Computed values

PET-OMAD-S (machine-learned potential) predicts that HfSi₂N₄ (Cc) (uniaxially strained by -3.6% along [100]) has an energy relative to the unstrained structure of 11.95 meV per atom and a uniaxial stress (tension positive) of -9.996 GPa.
DFT (PBEsol) predicts that TiWC₂ (Pmm2) has a formation energy of -0.15 eV/atom.
MACE-MPA-0 (machine-learned potential) gives spinel zinc indate (Fd3̄m) (remark: without LO-TO splitting) a highest-frequency Γ mode without LO–TO splitting of 557 cm-1.
WC gives Ti9Nb (P-6m2) (at 20 GPa) a computed band-gap energy of 0.00 eV. In the lab, Nb0.1Ti0.9 (alloy) at ambient pressure shows a band gap of 0 eV (a metal, no gap).